Calculated properties

Crystal & Symmetry & Method & Density of electronic states g(E) within roughly 0.4 eV on either side of the Fermi level [states/eV per atom] \\
\hline
ThBi & Pm-3m & WC & 0.977 \\